Lu₃AlO₆ (space group R3̄)
functional: hybrid DFT (HSE06)
heat of formation: -3.53 eV/atom

TlNb₄O₅F (space group P4/mmm)
functional: DFT (r2SCAN)
heat of formation: -2.33 eV/atom

MnP-type PdSi (space group Pnma)
functional: DFT (r2SCAN)
heat of formation: -0.51 eV/atom
expt.: formation enthalpy -57.7 kJ/mol (298 K)

Tl2Cu2SnS4 (space group Ibam)
functional: r2SCANh
heat of formation: -0.45 eV/atom

NaHo₄S₅ (space group Immm)
functional: DFT (r2SCAN)
heat of formation: -2.22 eV/atom

Sn₂O₃ (space group P2₁/c)
functional: hybrid DFT (HSE06)
heat of formation: -1.51 eV/atom

Nb6GaSn (space group Pm-3)
functional: r2SCAN+rVV10
heat of formation: -0.23 eV/atom

Mg₂Pd₅Sn (space group Pbam)
functional: DFT (r2SCAN)
heat of formation: -0.67 eV/atom

NiBe₂ (space group I4/mmm)
functional: DFT (r2SCAN)
heat of formation: -0.32 eV/atom

Ta₈Os (space group I4/mmm)
functional: r2SCAN+rVV10
heat of formation: -0.16 eV/atom

NaSCN (space group Pnma)
functional: HSEsol
heat of formation: -0.35 eV/atom
expt.: formation enthalpy -39.94 kcal/mol (298 K)

Co₂CuGe₂ (space group Pnma)
functional: DFT (r2SCAN)
heat of formation: 0.04 eV/atom

CsAlO2 (space group Fd-3m)
functional: r2SCAN0
heat of formation: -2.81 eV/atom

La₃HgO (space group Imma)
functional: r2SCAN+rVV10
heat of formation: -1.53 eV/atom

BiInTe (space group Pnma)
functional: r2SCAN+rVV10
heat of formation: -0.30 eV/atom

La₄IrSe₃ (space group R3̄m)
functional: r2SCAN+rVV10
heat of formation: -1.89 eV/atom

ZnAlAsSe (space group R3m)
functional: HSE06+D3
heat of formation: -0.69 eV/atom

CsRb(SH)2 (space group I4/m)
functional: r2SCAN+rVV10
heat of formation: -0.94 eV/atom

ZnInAlSe₄ (space group I4̄)
functional: r2SCAN+rVV10
heat of formation: -0.86 eV/atom

Ba₃Ca₂Si₂N₆ (space group C2/c)
functional: DFT (r2SCAN)
heat of formation: -1.23 eV/atom

CaP₂ (space group I4₁22)
functional: DFT (r2SCAN)
heat of formation: -0.69 eV/atom

In₂GeTe (space group I4̄2d)
functional: hybrid DFT (HSE06)
heat of formation: -0.22 eV/atom

In3S (space group R-3m)
functional: r2SCAN+rVV10
heat of formation: -0.29 eV/atom

Hf₂Ge (space group I4/mcm)
functional: DFT (r2SCAN)
heat of formation: -0.73 eV/atom

LN-type ZnTiO₃
functional: vdW-DF3-opt2
heat of formation: -2.56 eV/atom
expt.: ZnTiO3 (R-3): formation enthalpy -309.1 kcal/mol (298 K)

Pr₃RuGe₂ (space group Pnma)
functional: r2SCAN+rVV10
heat of formation: -0.74 eV/atom

SrCaTl (space group Pnma)
functional: DFT (r2SCAN)
heat of formation: -0.43 eV/atom

Cu3In2GaSe6 (space group C2)
functional: DFT (r2SCAN)
heat of formation: -0.56 eV/atom

Ag2TeSe2 (space group Cmc21)
functional: r2SCAN+rVV10
heat of formation: 0.04 eV/atom

spinel Na₂WO₄
functional: r2SCANh
heat of formation: -2.32 eV/atom
expt.: formation enthalpy -1541.8 kJ/mol (cubic, 298 K)

Zn₃Ta₂O₈ (space group C2/c)
functional: DFT (r2SCAN)
heat of formation: -2.44 eV/atom

Sc₂InS (space group R3̄m)
functional: DFT (r2SCAN)
heat of formation: -1.32 eV/atom